formula, symmetry, functional, result
AgCd2InS4, I-42m, HSE06 hybrid DFT, unit-cell parameter a 5.905 Å; lattice constant c 11.55 Å; calculated density 4.749 g/cm³; average nearest-neighbor distance 2.506 Å; minimum first-shell distance around Ag 2.583 Å; first-shell Ag bond distance (max.) 2.583 Å
CrMoRu, Imma, revTPSS, DOS near E_F (about ±0.4 eV) 0.789 states/eV per atom